Simulation summary

Task: estimate the BEEF-vdW on rescaled rev-vdW-DF2 geometries result for inward hopping of N at the Mo (110) facet (N coverage 1.8 × 10¹⁴ cm⁻², on-surface → subsurface (to 2.15 Å depth), lowest-energy site for each).
Answer: overall barrier height excluding zero-point energy 2.08 eV

Q: What does r2SCAN+rVV10 give for the etch step *OH + *OH → *O + H2O(g) (H2O forming from OH and a neighbouring OH; once the site has reacted with 2 HCl) on bare amorphous HfO2 (1.19 nm² cell) (remark: not checked against measurements; a better way to the gas may need less; one patch of a glass that a learned potential made; the initial surface may have a lower form)?
A: The overall activation barrier including product desorption (maximum energy increase from any state to a subsequent one) is 2.15 eV.

Q: What does HSE06-D3(BJ)//r2SCAN+rVV10 give for the etch step (*O)3Si(OCH3) + HF(g) + H2O(g) → (*O)2SiF(OCH3) + *OH + H2O(g) (HF breaking the Si-O back bond, with H2O as the proton's relay) on α-cristobalite SiO₂(101) slab terminated by 4.9 single Si–OH groups per nm² of surface (1.63 nm² supercell) (remark: r2SCAN+rVV10 missed its lab check on barriers; a better way to the gas may need less)?
A: The overall Ea (max. rise from any state to a later one, incl. desorption) is 1.77 eV.

Q: What does HSE06-D3(BJ)//r2SCAN+rVV10 with a CCSD(T) cluster correction give for the etch step (*O)(*Si)(*SiH)SiF + HF(g) + H2O(g) → (*Si)(*SiH)SiF2···*OH + H2O(g) (HF adding across the Si-O back bond, with H2O as the proton's relay; O inserted in one of its back bonds) on dimerized Si(100)-(2×1) with one terminal Si-H bond per dimer atom (1.18 nm² supercell) (remark: r2SCAN+rVV10 missed its lab check on barriers; a better way to the gas may need less)?
A: The overall Ea (max. rise from any state to a later one, incl. desorption) is 1.36 eV.

Q: What does rev-vdW-DF2//r2SCAN+rVV10 give for the etch step *RhF + *F → RhF2(g) (the Rh is an adatom, and takes F from the terrace) on Rh(111) with 1.0 F/nm² on the terrace (surface unit cell of 0.99 nm²) (remark: not checked against measurements; a higher saddle may lie on the way; its electronic state is in doubt; r2SCAN+rVV10's magnetism here may be an artefact; the open-shell product is less sure)?
A: The overall activation barrier including product desorption (maximum energy increase from any state to a subsequent one) is 3.32 eV.

Q: What does BEEF-vdW on rescaled rev-vdW-DF2 geometries give for inward diffusion of H at the Ru/Si-terminated CsCl-type RuSi(110) surface (H coverage 1.4 × 10¹⁴ cm⁻², on-surface → subsurface (to 2.15 Å depth), lowest-energy site for each) (remark: not checked against measurements)?
A: The overall barrier height excluding zero-point energy is 1.18 eV.

Q: What does BEEF-vdW on rescaled rev-vdW-DF2 geometries give for outward diffusion of C at the Ru(0001) surface (1.7 C atoms/nm², from its most stable site 2.15 to 4.3 Å deep to that up to 2.15 Å deep)?
A: The overall barrier height excluding zero-point energy is 1.85 eV.

Task: estimate the r2SCAN+rVV10 on rescaled rev-vdW-DF2 geometries result for diffusion of subsurface H toward the Ir(111) surface (least tightly bound of 6 adsorbed H per cell (10.3 per nm²), returning to its most stable surface site from its most stable site up to 2.15 Å below, with the others kept on the surface) (remark: not checked against measurements; metastable, as a structure with another adatom moved lies lower; a lower route may have been missed; the saddle leads to a state with another adatom moved).
Answer: overall barrier height excluding zero-point energy 0.05 eV